At the r2SCAN-L level, the (11-20) surface of InAlSe2 in R3m (3.7 Å film) shows an ionization energy of 5.67 eV.

According to PBEsol, the (100) facet of tetragonal zirconium titanate in No. 113 (thickness t = 4.7 Å) has an ionization energy of 7.73 eV.

According to r2SCAN+rVV10, the (001) facet of tetragonal NaAg2Cl3 (sodium silver chloride) in No. 139 (thickness t = 16.4 Å) has an ionization energy of 5.78 eV.

According to HSE06, the (100) surface of Cd2STe in Pmn21 (10.9 Å film) has an ionization energy of 6.10 eV.

At the r²SCAN level, a (010)-oriented film of silicon(IV) sulfide (≈12-Å-thick layer) shows an ionization energy of 6.89 eV.

At the HISS level, the (11-20) facet of trigonal Sr2Ag2PBi in No. 156 (thickness t = 4.6 Å) shows an ionization energy of 3.70 eV.

At the r²SCAN level, N substituting for O in a sheet of MoTlOCl4 (1 in 4) shows an ionization energy of 6.61 eV.

At the LDA level, the (010) facet of orthorhombic Cd3HgO4 (cadmium mercury oxide) in No. 31 (thickness t = 12.7 Å) shows an ionization energy of 6.15 eV.

According to r²SCAN, a (010)-oriented film of Ga2PAs (approximately 14 Å in thickness, {11-20}-oriented in the parent hexagonal frame, antimony in place of the outermost arsenic) has an ionization energy of 4.96 eV.

According to r²SCAN, the (010) surface of Ag3BrI2 in Imm2 (13.5 Å film) has an ionization energy of 6.17 eV.

At the LAK level, the (100) facet of monoclinic PbSn4Se5 (lead tin selenide) in No. 12 (thickness t = 6.1 Å) (remark: doubtful: the cells may differ in a second way, such as a distortion that only some of them made, so their differences needn't come from the stated change) shows an ionization energy of 4.88 eV.

According to HSE06, a (010)-oriented film of BiSb3Te6 (ca. 8 Å thick, in the ordered crystal's own setting) has an ionization energy of 5.18 eV.

At the HSE06 level, a (11-20)-oriented film of Cs2KI3 (cesium potassium iodide) (parent-cubic {110} orientation, thickness of about 10 Å, with replacement of the outermost cesium by rubidium) shows an ionization energy of 5.99 eV.

At the r²SCAN level, the (001) facet of monoclinic Tl2ReCl2Br4 in No. 12 (thickness t = 5.9 Å) (remark: not the ground state) shows an ionization energy of 6.17 eV.

According to r²SCAN, the (110) facet of monoclinic CsPdBr3 (cesium palladium bromide) in No. 15 (thickness t = 6.3 Å) has an ionization energy of 5.22 eV.

According to vdW-DF, the (001) facet of monoclinic barium titanium oxide in No. 11 (thickness t = 12.6 Å) has an ionization energy of 4.89 eV.